DFT results

| Compound | Case | Theory | Remark | Result |
|---|---|---|---|---|
| Mn on the Si site at the (101) twin boundary in MnP-type NiSi | one solute atom per 1.01 nm² | RPBE | not checked against measurements; the fracture surfaces are metastable | Rice-Wang embrittlement energy per solute atom, signed negative for embrittlers and positive for cohesion enhancers, solute at its lowest-energy site on either fracture surface 0.12 eV |
| IrAl(110)/WC-type TaN(0001) CSL heterointerface (Ta-terminated TaN) with interstitial B | one solute atom per 1.14 nm², matched at 9:16 surface cells, rotated by 5.9°, TaN strained by -0.4% and -4.2% | r2SCAN | this method missed its lab check; an idealized interface, with no sites tried inside the TaN; the host has moments that may be an artifact; the conductor would break within itself first | Δ(2γ_int) per solute atom in the Rice-Wang model, solute on the IrAl fracture surface (negative = embrittling) -0.11 eV; change in ideal work of separation per unit area on solute segregation, solute remaining on the IrAl surface -0.02 J/m2 |
| silver at the (11-22)[1-100] symmetric tilt grain boundary in hcp ruthenium | one solute atom per 0.95 nm² | r2SCAN | only its sign was checked against measurements; the host has moments that may be an artifact | solute-induced change in the work of separation per solute atom in the Rice-Wang model, solute staying where cleavage leaves it (negative = embrittling) -1.70 eV; ΔW_sep per unit area, no solute redistribution after cleavage -0.29 J/m2 |
| Cr segregated to the coincidence interface between Ru(0001) and Ta-terminated TaN(0001) in the WC structure | one solute atom per 1.01 nm², matched at 16:13 surface cells, rotated by 13.9°, TaN strained by 2.2% and 2.2% | PBEsol | the same calculation in r2SCAN missed its lab check; an idealized interface, with no sites tried inside the TaN; the conductor would break within itself first | Δ(2γ_int) per solute atom in the Rice-Wang model, solute on the TaN fracture surface (negative = embrittling) 1.16 eV |
| S at the Σ3 (112)[1-10] symmetric tilt grain boundary of bcc W | one solute atom per 0.74 nm² | RPBE | only its sign in r2SCAN was checked against measurements | solute-induced change in the work of separation per solute atom in the Rice-Wang model, solute staying where cleavage leaves it (negative = embrittling) -3.43 eV |
| interfacial Ru at coincident Mo(110)/Ti(0001) | one solute atom per 1.05 nm², matched at 15:14 surface cells, rotated by 0.4°, Ti strained by 1.4% and -0.6% | RPBE | the same calculation in r2SCAN missed its lab check; an idealized interface, with no sites tried inside the Ti; the partner has distorted; may depend strongly on the coverage; a lower, rearranged form isn't counted; the host has moments that may be an artifact | effect of solute on work of separation, per solute atom, Rice-Wang (positive = cohesion-enhancing, negative = embrittling), Ti-side fracture surface carrying the solute 1.14 eV |
| As at the Σ5 (310)[001] symmetric tilt grain boundary in bcc Mo | one solute atom per 0.78 nm² | r2SCAN | only its sign was checked against measurements | Rice-Wang embrittlement energy per solute atom, signed negative for embrittlers and positive for cohesion enhancers, solute at its lowest-energy site on either fracture surface -2.37 eV; ΔW_sep per unit area with the solute on its preferred fracture surface, at the most stable site -0.48 J/m2 |
| Zr at the Σ27 (115)[1-10] symmetric tilt grain boundary in fcc Cu | one solute atom per 1.00 nm² | PBEsol | only its sign in r2SCAN was checked against measurements | Rice-Wang embrittlement energy per solute atom, signed negative for embrittlers and positive for cohesion enhancers, solute at its lowest-energy site on either fracture surface 0.33 eV |
| TaN (WC prototype), (11-22) twin boundary, O interstitial | one solute atom per 0.84 nm² | r2SCAN | not checked against measurements; the host has moments that may be an artifact | Rice-Wang embrittlement energy per solute atom, signed negative for embrittlers and positive for cohesion enhancers, solute at its lowest-energy site on either fracture surface -1.45 eV; ΔW_sep per unit area with the solute on its preferred fracture surface, at the most stable site -0.28 J/m2; free surface segregation energy E_seg (bulk TaN interstitial reference, solute in its lowest-energy site on either fracture surface, exothermic negative) -5.32 eV |
| Cu at the Ir(111)/α-quartz SiO2(0001) coincidence interface with O-terminated SiO2 | one solute atom per 0.83 nm², matched at 13:4 surface cells, rotated by 13.9°, SiO2 strained by -0.4% and -0.4% | r2SCAN | this method missed its lab check; an idealized interface, with no sites tried inside the SiO2; the partner has distorted; may depend strongly on the coverage; the fracture surfaces are metastable; the bare oxygen-rich face may have a lower form | effect of solute on work of separation, per solute atom, Rice-Wang (positive = cohesion-enhancing, negative = embrittling), Ir-side fracture surface carrying the solute 0.60 eV; change in work of separation per unit area (solute on the Ir fracture surface) 0.12 J/m2 |
| Mg_Si at the (211) twin boundary in C11b WSi2 | one solute atom per 0.85 nm² | r2SCAN | not checked against measurements | solute-induced change in the work of separation per solute atom in the Rice-Wang model, solute staying where cleavage leaves it (negative = embrittling) 0.83 eV; ΔW_sep per unit area, no solute redistribution after cleavage 0.16 J/m2; energy to transfer the solute from a substitutional site in bulk WSi2 to the free-surface site where cleavage leaves it -0.37 eV |
| Cl in place of Sc at the metastable CSL interface of Al3Sc (111) and N-terminated wurtzite (B4) AlN (000-1) | one solute atom per 1.16 nm², matched at 4:13 surface cells, rotated by 13.9°, AlN strained by 3.2% and 3.2% | PBEsol | the same calculation in r2SCAN missed its lab check; an idealized interface, with no sites tried inside the AlN; the clean interface may be only metastable; the conductor would break within itself first; the fracture surfaces are metastable; includes a transfer of charge that parted faces wouldn't have | Δ(2γ_int) per solute atom in the Rice-Wang model, solute on the AlN fracture surface (negative = embrittling) -0.57 eV |
| Sb at the coincidence interface of Cu(111) with bcc Ta(110) | one solute atom per 0.78 nm², matched at 14:10 surface cells, rotated by 10.2°, Ta strained by 3.1% and -2.7% | RPBE | the same calculation in r2SCAN missed its lab check; an idealized interface, with no sites tried inside the Ta; the conductor would break within itself first | effect of solute on work of separation, per solute atom, Rice-Wang (positive = cohesion-enhancing, negative = embrittling), Cu-side fracture surface carrying the solute -0.88 eV |
| Mo_Ni substitutional defect at the NiAl(110)/Ru(0001) coincidence-lattice interface | one solute atom per 0.93 nm², matched at 8:15 surface cells, rotated by 30°, Ru strained by -0.2% and -2.2% | r2SCAN | this method missed its lab check; an idealized interface, with no sites tried inside the Ru; the conductor would break within itself first | effect of solute on work of separation, per solute atom, Rice-Wang (positive = cohesion-enhancing, negative = embrittling), Ru-side fracture surface carrying the solute 1.07 eV; change in work of separation per unit area (solute on the Ru fracture surface) 0.18 J/m2 |
| Cl-for-Mo substitution at the coincidence interface of TiN(001) on tetragonal MoSi2(110) | one solute atom per 1.06 nm², matched at 6:12 surface cells, rotated by 1.7°, TiN strained by 2.7% and -3.8% | PBEsol | the same calculation in r2SCAN missed its lab check; an idealized interface, with no sites tried inside the TiN; a lower, rearranged form on a fracture surface isn't counted | Δ(2γ_int) per solute atom in the Rice-Wang model, solute on the TiN fracture surface (negative = embrittling) -2.44 eV |
| atom of ruthenium in place of silicon at the coherent boundary between the (001) face of C54 TiSi2 and the O-terminated (0001) face of α-quartz SiO2 | one solute atom per 0.59 nm², matched at 1:1 surface cells, rotated by 0.1°, SiO2 strained by -2.9% and -3.4%, with a the shortest axis and c the longest | PBEsol | the same calculation in r2SCAN missed its lab check; an idealized interface, with no sites tried inside the SiO2; may depend strongly on the coverage; the conductor would break within itself first; the fracture surfaces are metastable; the bare oxygen-rich face may have a lower form | Δ(2γ_int) per solute atom in the Rice-Wang model, solute on the TiSi2 fracture surface (negative = embrittling) -0.39 eV |
| interfacial Sb in the Mo(110)/Si3N4(0001) coincidence interface (beta polymorph of Si3N4) | one solute atom per 1.05 nm², matched at 15:2 surface cells, rotated by 19.5°, Si3N4 strained by 3.6% and 1.5% | PBEsol | the same calculation in r2SCAN missed its lab check; an idealized interface, with no sites tried inside the Si3N4; the fracture surfaces are metastable | effect of solute on work of separation, per solute atom, Rice-Wang (positive = cohesion-enhancing, negative = embrittling), Mo-side fracture surface carrying the solute -1.42 eV |
| manganese at the coincidence-lattice interface between the (111) face of Rh and the (001) face of TiN | one solute atom per 1.00 nm², matched at 16:11 surface cells, rotated by 4.3°, TiN strained by 2.4% and -0.8% | PBEsol | the same calculation in r2SCAN missed its lab check; an idealized interface, with no sites tried inside the TiN | Δ(2γ_int) per solute atom in the Rice-Wang model, solute on the TiN fracture surface (negative = embrittling) 3.25 eV |
| interstitial H at the metastable form of the coincidence interface of RuAl(110) with O-terminated α-quartz SiO2(0001) | one solute atom per 1.26 nm², matched at 10:6 surface cells, rotated by 0°, SiO2 strained by 1.1% and -1% | r2SCAN | this method missed its lab check; an idealized interface, with no sites tried inside the SiO2; the partner has distorted; the clean interface may be only metastable; may not be fully relaxed; the host has moments that may be an artifact; the interface was relaxed in a higher electronic state; the fracture surfaces are metastable; the conductor would break within itself first; the bare oxygen-rich face may have a lower form | Δ(2γ_int) per solute atom in the Rice-Wang model, solute on the RuAl fracture surface (negative = embrittling) -0.09 eV; change in ideal work of separation per unit area on solute segregation, solute remaining on the RuAl surface -0.01 J/m2 |
| Pt in fcc Ir at the Σ = 11 symmetric tilt boundary, GB plane (113), rotation axis [1-10] | one solute atom per 0.86 nm² | PBEsol | only its sign in r2SCAN was checked against measurements | Rice-Wang embrittlement energy per solute atom, signed negative for embrittlers and positive for cohesion enhancers, solute at its lowest-energy site on either fracture surface -0.61 eV |
| Ru substituting for Ti at the coincidence interface of C54 TiSi2(001) with Ti-terminated TiN(111) | one solute atom per 1.38 nm², matched at 7:19 surface cells, rotated by 4.2°, TiN strained by -3.1% and -3.6%, with a the shortest axis and c the longest | r2SCAN | this method missed its lab check; an idealized interface, with no sites tried inside the TiN; may not be fully relaxed; the host has moments that may be an artifact; the interface was relaxed in a higher electronic state; the conductor would break within itself first | Δ(2γ_int) per solute atom in the Rice-Wang model, solute on the TiSi2 fracture surface (negative = embrittling) 0.10 eV; change in ideal work of separation per unit area on solute segregation, solute remaining on the TiSi2 surface 0.01 J/m2 |
| interstitial C at the Si-terminated CoSi2(111)/Ti(0001) coincidence interface | one solute atom per 0.86 nm², matched at 7:12 surface cells, rotated by 10.9°, Ti strained by -2.2% and -2.2% | RPBE | the same calculation in r2SCAN missed its lab check; an idealized interface, with no sites tried inside the Ti; the partner has distorted; it's nearly two separate defects in one place; the fracture surfaces are metastable; the interface was relaxed in a higher electronic state; the conductor would break within itself first | Δ(2γ_int) per solute atom in the Rice-Wang model, solute on the CoSi2 fracture surface (negative = embrittling) 3.13 eV |
| interfacial W in the Cu(111)/N-TiN(111) coincidence interface (N-terminated TiN) | one solute atom per 0.66 nm², matched at 4:3 surface cells, rotated by 30°, TiN strained by -2.4% and -2.4% | RPBE | the same calculation in r2SCAN missed its lab check; an idealized interface, with no sites tried inside the TiN; the two sides sheared, so it depends on the coverage | Δ(2γ_int) per solute atom in the Rice-Wang model, solute on the TiN fracture surface (negative = embrittling) -0.35 eV |
| Sb substituting for Si at the coincidence interface of tetragonal MoSi2(110) with two sheets of graphene | one solute atom per 0.71 nm², matched at 4:13 surface cells, rotated by 13.9°, graphene strained by 2.1% and 1.8% | rev-vdW-DF2 | the same calculation in r2SCAN missed its lab check; an idealized interface, with no sites tried inside the graphene | Rice-Wang strengthening potency per solute atom for solute remaining on graphene after fracture (negative for an embrittler) 3.45 eV |